DFT results

AlCl3 adsorbed on a free monolayer of MoSe2, coverage 0.66 per nm², intact by r2SCAN+rVV10 → shortest bond from adsorbate Al to surface Se 2.65 Å, largest change in Al-Cl bond length on adsorption 0.032 Å
the reaction Si2H6* → 2 SiH3* on Si-terminated ZrSi2(021) (axes c < a < b) by rev-vdW-DF2 (remark: DFT didn't follow the whole path) → Si-Si distance in the transition state (breaking bond) 2.37 Å, magnitude of the transition state's imaginary frequency (rigid slab) 33 cm-1, net Bader charge on the adsorbate in the transition state -0.12 e, zero-point correction to the forward barrier -0.02 eV
P occupying a Cu site at the coincidence-site-lattice Σ5 (310)[001] symmetric tilt boundary in θ-CuAl₂, solute coverage of one atom per 0.91 nm² by RPBE (remark: not checked against measurements) → Rice-Wang change in the work of separation per solute atom (negative if embrittling) (solute left where the cleavage finds it) -0.60 eV
α-cristobalite SiO₂(101) at a single-silanol coverage of 4.9 groups/nm², etch step (*O)3Si(CF3) + HCl(g) → (*O)3SiCl + CHF3(g) (HCl replacing CF3), lateral cell size: 1.63 nm² by RPBE//r2SCAN+rVV10 (remark: r2SCAN+rVV10 missed its lab check on barriers) → activation barrier (from the adsorbed state) 2.75 eV, transition-state energy (relative to the separated reactants) 2.74 eV, reverse barrier (from the adsorbed products) 4.13 eV
SiH₂I₂ on clean α-Al₂O₃(0001), intact molecule, surface coverage 0.73 nm^-2 by r2SCAN+rVV10 (remark: at best metastable, as a reacted form is lower in r2SCAN+rVV10) → deformation energy of the surface 1.71 eV, deformation energy of the adsorbate 2.27 eV, interaction energy of the deformed adsorbate and surface -5.41 eV, nonlocal dispersion term of the adsorption energy -0.43 eV, zero-point energy change on adsorption 0.06 eV, highest harmonic wavenumber of the adsorbate 1820 cm-1
gas-phase dissociative ionization e⁻ + BCl2(NEtMe) → BCl2⁺ + NEtMe + 2 e⁻ by r2SCAN-D4//ωB97X-D3(BJ) (remark: not checked against measurements) → thermochemical threshold energy at 0 K 12.41 eV
free-standing (111) slab of polar orthorhombic (Pca21) Hf₀.₅Zr₀.₅O₂ with 5 cation layers, polarization along c, alternating Hf and Zr planes, 1 F⁻ adsorbed on the positive surface and as many O replaced by F on the negative surface per 45 Å² cell by r2SCAN+rVV10 (remark: not checked against measurements; the k-mesh can miss a band edge) → electron affinity (from the bulk band edge, polarization's positive face) 3.13 eV, electron affinity (from the bulk band edge, polarization's negative face) 2.63 eV
gaseous OsI3⁻, anion of: osmium triiodide by ωB97M-V//ωB97X-D3(BJ) → ground-state spin multiplicity 5
Pd₂Si [P-62m, #189], r2SCAN lattice parameters and atomic positions by LAK + Boltzmann transport with a constant mean free path (remark: the same calculation in r2SCAN missed its lab check; the mean Hall coefficient's sign depends on the scattering that is assumed) → ordinary weak-field Hall coefficient at 295 K (negative if electron-like) (field along a) 5.69 ×10⁻¹⁰ m³/C, ordinary weak-field Hall coefficient at 295 K (negative if electron-like) (field along c) -4.85 ×10⁻¹⁰ m³/C, ordinary weak-field Hall coefficient at 295 K (negative if electron-like) (averaged over directions) 2.18 ×10⁻¹⁰ m³/C
monoclinic Ga₂O₃, As on the O site (AsO), 4-coordinate O site, mean O–Ga bond length 2.01 Å, spin-only moments 0 μB (charge +5) and 1 μB (charge +4) by DD-r2SCAN (remark: it has rearranged away from the named sites; the same atoms are lower as another defect; one charge is never the lowest (negative U); an unsure charge correction; the host also self-traps holes; such values missed their lab check) → emission width at 0 K (hole capture at charge +4) 0.58 eV
gaseous BEt2⁻, singlet, anion of: diethylboron by ωB97X-D3(BJ) → B-C distance (center to ligand) 1.596 Å, C-B-C angle 110 degrees
InGaZnO₄ in a low-density amorphous state at 4.75 g/cm³, Zn atom (bonded to 4 O; 3.98 Å from the defect) at an O vacancy holding one H (charge -1; as H on metal; the missing O was bonded to 3 In; nearest metals In at 1.6 Å, In at 1.9 Å, In at 2.1 Å, Zn at 3.0 Å and Zn at 3.3 Å) by HSE06 on r2SCAN geometries (remark: such values missed their lab check; a learned potential made the glass; it may ionize in a larger cell; metals trap two of the electrons, and in HSE06 such forms are almost never as stable as charge +1) → quadrupole coupling C_Q of ⁶⁷Zn 27.2 MHz
a-Si₃N₄ slab terminated by NH₂ (4.3 nm⁻²) and NH (4.3 nm⁻²), reaction [C4H11O3Si]* + Ru(tmm)(CO)3 → [C4H11O3Si]Ru(tmm)(CO)2* + CO (Ru(tmm)(CO)3 = tricarbonyl(trimethylenemethane)ruthenium) at a full inhibitor layer of butyltrihydroxysilane (bound by Si(nBu)(OH)3 + NH2* → SiC4H11O3* + NH3; 3.4 per nm²), 1.16 nm² periodic slab model by r2SCAN+rVV10 (remark: not checked against measurements; its edge-sharing tetrahedra may be unusually reactive; one patch of a glass that a learned potential made; the slab has a lower form) → transition-state energy (relative to the separated reactants) 1.55 eV, activation barrier (from the adsorbed state) 2.09 eV, reaction energy (from the separated reactants to the adsorbed products) 1.24 eV, reaction energy (from the separated reactants to the separated products) 1.35 eV
an isolated pair of neutral H and Cr atoms, lowest electronic state found, head-on collision, by centre-of-mass energy by scalar-relativistic CCSD(T) (remark: not checked against measurements; less sure, as one determinant describes the pair poorly) → distance of closest approach (at 1000 eV) 0.1474 Å, distance of closest approach (at 3000 eV) 0.0715 Å
interstitial Li impurity in hydrogenated silicon carbonitride dielectric (amorphous SiCN:H, [H] = 39 at.%), Fermi level in the centre of the gap by PBEsol on r2SCAN geometries (remark: not checked against measurements; the glass is a bond-switching model) → most stable charge state 1 e
dissociative attachment of a free electron to SbH₂(SH) (gas phase, products SbH(SH)⁻ and H) by B2GP-PLYP-D3(BJ)//ωB97X-D3(BJ) (remark: not checked against measurements) → thermochemical threshold energy at 0 K 1.13 eV